β-phase Si₃N₄ (101̄0) surface with areal densities of 4.5 NH₂/nm² and 4.5 NH/nm², band of the symmetric N-H stretch of hydrogen-bonded NH2 bonded to Si (one mode per cell) at the reacting site after the step N-H* + HfCl4 → N-HfCl3* + HCl, A_cell = 1.3 nm² by rev-vdW-DF2 (remark: not checked against measurements; the product may have lower forms) -> infrared intensity (per cell, field normal to the surface) 1.6 km/mol
hexagonal boron nitride, nearest-neighbor O_{N}–O_{N} pair, at the measured lattice, charge -1, spin 1/2, about C1 symmetry, nucleus: B with 1 O at 1.40 Å and 2 N at 1.46 to 1.50 Å, 2.14 Å from the atom with the most spin by HSE06 (remark: in a test radical the isotropic part was over 25% off the all-electron value) -> isotropic ¹¹B hyperfine coupling a 4.90 MHz, axial ¹¹B hyperfine coupling b (A∥ = a + 2b) 6.85 MHz
monoclinic HfO2 (P21/c), Ba on Hf's site next to Ta on Hf's site, charge 0, spin 1/2, about C1 symmetry, nucleus: Hf with 7 O at 2.00 to 2.77 Å, 2.77 Å from the atom with the most spin by HSE06 (remark: this charge is never the stable one; the isotropic part lacks core polarization) -> principal ¹⁷⁷Hf hyperfine value (smallest in size) -14.4 MHz, principal ¹⁷⁷Hf hyperfine value (middle in size) -15.3 MHz, principal ¹⁷⁷Hf hyperfine value (largest in size) -15.5 MHz
polar orthorhombic (Pca21) HfO₂ with Y on 12.5% of the cation sites and compensating vacancies on 3.12% of the O sites, (001)-oriented film at -2% epitaxial strain, biaxial, one Hf₂₈Y₄O₆₂ special quasirandom structure, uniform switching in which polar layers become spacers and vice versa by r2SCAN+rVV10 (remark: not checked against measurements; includes an atom's hop to another site) -> switching barrier 53.2 meV per formula unit, energy of the reversed state relative to the start, with the dopants left in place 40.9 meV per formula unit, spontaneous polarization (half the charge switched along c) 46.4 μC/cm²
In-Ga-Zn oxide (amorphous, 5:1:6 metal atomic ratio), Zn atom (with a share of the trapped electrons; neighbours O at 1.98, 2.00 and 2.00 Å; nearest metal Zn at 2.58 Å; 1.64 Å from the defect) at an O vacancy (charge 0; the missing O was bonded to 4 Zn; nearest metals Zn at 1.6 Å, Zn at 1.6 Å, Zn at 1.7 Å, Zn at 2.1 Å and Ga at 3.5 Å) by r2SCAN (remark: not checked against measurements; a learned potential made the glass; with the core hole its sign may differ) -> initial-state Zn 1s binding-energy shift (relative to its element's mean in the defect-free film) 0.81 eV, initial-state Zn 1s binding-energy shift (relative to the same atom without the defect) 0.75 eV
reaction Ru(cymene)(chd)* + O* → Ru(cymene)* + cyclo[CH(O)CH2CH2CHCHCH]* on Ru(10-15) precovered with 5.9 O per nm², 1.69 nm² cell, chd: 1,3-cyclohexadiene, cymene: p-cymene by harmonic transition-state theory on rev-vdW-DF2 (remark: this method missed its lab check on clean surfaces' barriers; the layer rearranges into a higher form than its reference, and a lower one may exist; an adsorbate's ring lies on the surface, and has nearly left its metal; an adsorbed state may be short-lived; it may split as it lands; the barrier may be far too high, as the path may not begin at the reactant's lowest pose; the search may have missed a lower arrangement of the layer; a lower path, on which other bonds change too, may exist; an earlier saddle may be higher; may be too fast, as any rise to the separated fragments isn't counted) -> log10 of the forward rate constant in s⁻¹ (200 °C, per site at unit coverages) -8.6, log10 of the forward rate constant in s⁻¹ (300 °C, per site at unit coverages) -4.4, log10 of the forward rate constant in s⁻¹ (400 °C, per site at unit coverages) -1.5
initially bare α-Al2O3(1-102), after adsorbing 0.8 HBr per nm², 1.22 nm² cell by r2SCAN+rVV10 -> number of broken back bonds in the cell 0
bare monoclinic-phase ZrO₂(1̄11), reaction Zr(NMe2)4 → Zr(NMe2)3* + NMe2* (dissociative adsorption), lateral cell size 1.33 nm² by rev-vdW-DF2//r2SCAN+rVV10 (remark: not checked against measurements) -> adsorption energy before reaction (negative if bound) -3.17 eV, reaction energy (from the separated reactants to the product, at the best site found) -3.50 eV
Cl_Si substitution at the coincidence-site-lattice interface between tetragonal MoSi₂(110) and bcc Ta(110), Γ = 1/1.06 atoms/nm², 3:7 interface supercell, twisted by 24.7°, Ta lattice strained 1.4% and -3.1% by r2SCAN (remark: this method missed its lab check; an idealized interface, with no sites tried inside the Ta; the conductor would break within itself first) -> Rice-Wang change in the work of separation per solute atom (negative if embrittling) (solute on the Ta fracture surface) -4.73 eV, change in the work of separation per area (solute on the Ta fracture surface) -0.71 J/m²
a-InGaZnO₄ with 6.9 surface OH sites per nm², those unreacted O-H bonds that were held in place (2 per cell) around the step O-SiH2(NEt2)* + H2O → O-SiH2(OH)* + HNEt2 (earlier: SiH2(NEt2)2 binds at O-H and loses NEt2 as HNEt2), A_cell = 1.2 nm² by finite-field PBEsol (remark: not checked against measurements; one small patch, and a learned potential made the glass; each bond is taken as a local mode) -> summed infrared intensity of their stretches (before the step, field normal to the surface) 16 km/mol
OH on TaSi₂(101̄2) with Si termination and an O precoverage of 11.8 per nm², lateral cell area: 1.53 nm² by rev-vdW-DF2 (remark: the surface itself rearranges; the layer rearranges into a lower form than its reference; the layer has a lower arrangement that the search missed) -> net Bader charge on the adsorbate -0.79 e, work function change on adsorption -0.08 eV, highest harmonic wavenumber of the adsorbate 3718 cm-1
gaseous V(OMe), name: methoxovanadium by G0W0@ωB97X-D3(BJ)//ωB97X-D3(BJ) (remark: not checked against measurements) -> binding energy of occupied level 7 (counted from the highest, with levels of like energy grouped) 15.0 eV, binding energy of occupied level 8 (counted from the highest, with levels of like energy grouped) 15.2 eV, binding energy of occupied level 9 (counted from the highest, with levels of like energy grouped) 21.5 eV, binding energy of occupied level 10 (counted from the highest, with levels of like energy grouped) 29.6 eV